Calculated properties

DFT-r2SCAN run on Y2SeS (R3m) finished: reflectivity (450 nm) = 24 %, reflectivity (550 nm) = 57 %, reflectivity (633 nm) = 66 %, reflectivity (650 nm) = 65 %